At the DFT (r2SCAN) level, V2TcSi in F-43m shows a ρ_calc of 7.14 g/cm3, an energy relative to competing phases of 139 meV/atom, an energy of cohesion of 5.59 eV atom⁻¹ and an electronic DOS g(EF) of 0.55 per eV per atom.
At the r²SCAN+rVV10 level, Au3Te2Tl2 in R-3m, no. 166 shows a formation enthalpy of -0.1 eV atom⁻¹.
According to DFT (r2SCAN), VO in Pbcm has a largest site-resolved magnetic moment of 1.97 μ_B, a spontaneous magnetization of 0.00 T and a FM stabilisation energy against the most favourable competing order of -501 meV per magnetic atom.
At the r²SCAN+rVV10, contact part level, FeO(OH) in Cmc21 (element: Fe) shows a Fe contact hyperfine field Bc of 28.3 T.